D022 VPt3, +2% biaxial strain in the (100) plane; PBEsol; wavenumber of the lowest-lying optical phonon at the Brillouin zone centre (negative if imaginary): 105.6 cm^-1